{"compound": "hexagonal LiBC (lithium borocarbide)", "space_group": "P63/mmc", "system": "Zn at the B position, 1-in-18 replacement", "method": "LDA", "remark": "doubtful: it includes the strain energy of another functional's geometry", "substitution energy [eV]": 5.05}
{"compound": "monoclinic Ba1 F5 La1", "space_group": "C2/c", "system": "Y at the Ba position, 1-in-6 replacement", "method": "MACE-MPA-0 (machine-learned potential)", "substitution energy [eV]": 0.82}
{"compound": "triclinic N2 Zr5", "space_group": "P-1", "system": "Hf at the Zr position (site 2 of 3), 1-in-20 replacement", "method": "r2SCAN+SOC", "remark": "doubtful: it includes the strain energy of another functional's geometry", "substitution energy [eV]": 0.01}
{"compound": "L12 TiPt3", "space_group": "Pm-3m", "system": "Cr at the Ti position, 1-in-8 replacement", "method": "LDA", "remark": "doubtful", "substitution energy [eV]": 2.66}
{"compound": "tetragonal ordered Mg0.5Cd0.5Se", "space_group": "P-4m2", "system": "As at the Se position, 1-in-16 replacement", "method": "WC", "remark": "doubtful: it includes the strain energy of another functional's geometry", "substitution energy [eV]": 2.63}
{"compound": "monoclinic Ga5 In2 P7", "space_group": "Cm", "system": "Cd at the In position (site 2 of 2), 1-in-4 replacement", "method": "r2SCAN", "remark": "doubtful", "substitution energy [eV]": 1.06}
{"compound": "tetragonal B2 La2 N3 Ni2 Y1", "space_group": "I4/mmm", "system": "S at the N position (next to 1 B), 1-in-15 replacement", "method": "r2SCAN", "substitution energy [eV]": 1.23}
{"compound": "tetragonal Au2 Ca1 Mg2", "space_group": "I4/mmm", "system": "Cd at the Ca position, 1-in-5 replacement", "method": "MACE-MPA-0 (machine-learned potential)", "substitution energy [eV]": 1.57}
{"compound": "rhombohedral ordered Cd0.5Zn0.5Te", "space_group": "R3m", "system": "Al at the Zn position, 1-in-7 replacement", "method": "r2SCAN+D4", "remark": "doubtful", "substitution energy [eV]": 1.09}
{"compound": "zinc-blende indium nitride", "system": "Li at the In position, 1-in-27 replacement", "method": "HSE06", "substitution energy [eV]": 3.42}
{"compound": "enargite-type Cu3SbS4", "system": "Sc at the Cu position (site 2 of 2), 1-in-12 replacement", "method": "r2SCAN-L", "remark": "doubtful: it includes the strain energy of another functional's geometry", "substitution energy [eV]": -3.12}
{"compound": "trigonal As1 Hg1 Sb1", "space_group": "P3m1", "system": "Bi at the Sb position, 1-in-9 replacement", "method": "PBEsol", "substitution energy [eV]": 0.05}